Simulation summary

## excess carbon atom in a-Mo2C, one model cell, minimum-energy site, neighbouring Mo atoms at 1.99, 2.02, 2.10, 2.13 and 2.16 Å
DFT (r2SCAN) results
remark: a learned potential made the glass
lowest of the three normal-mode frequencies of carbon in a rigid host: 502 cm⁻¹
rigid-host ν_vib(C) for the middle of the three modes: 656 cm⁻¹
C vib. freq. (highest of 3, fixed host): 746 cm⁻¹

## transition state of carbon in-diffusion at the Si–Ti-terminated Ti5Si3(0001) surface, 2.1 C atoms per nm², between the lowest-energy site up to 2.15 Å below the surface and the lowest-energy site 2.15–4.3 Å below it
rev-vdW-DF2 results
C vib. freq. (fixed host, lower of 2 modes ⊥ to path): 466 cm⁻¹
vibrational wavenumber of C in the frozen host (upper of two modes normal to the path): 771 cm⁻¹